First-principles data

According to r²SCAN+rVV10 fit to orders, mean field, CrSCl (I41md) (transition: Curie) has a mean-field Curie temperature by the fit to orders of 354 K.